{"formula": "reaction Ru(Cp)* → Ru* + (Cp)* on Ru(10-11)", "xc": "optB88-vdW//rev-vdW-DF2", "remark": "this method puts whole depositions too far uphill", "ΔrE for separately adsorbed species [eV]": -0.03}